Calculated properties

Compound  Space group  Functional  Result
C1 La4 S2 Se1  #10  r2SCAN+rVV10  average Bader charge of La 1.62 e; average Bader charge of C -2.10 e; average Bader charge of Se -1.42 e; average Bader charge of S -1.48 e
Al9 Mg1 Mn1  #194  DFT (r2SCAN)  average Bader charge of Mg 1.39 e; average Bader charge of Mn -4.18 e; average Bader charge of Al 0.31 e
YRhO3  Pnma  DFT (r2SCAN)  average Bader charge of Y 2.24 e; average Bader charge of Rh 1.30 e; average Bader charge of O -1.18 e
C<sub>18</sub>H<sub>12</sub>Br<sub>5</sub>Fe<sub>2</sub>N<sub>6</sub>S<sub>6</sub>  #146  r2SCAN+rVV10  average Bader charge of Fe 1.32 e; average Bader charge of C 0.20 e; average Bader charge of N -1.27 e; average Bader charge of H 0.17 e; average Bader charge of S 0.39 e; average Bader charge of Br -0.59 e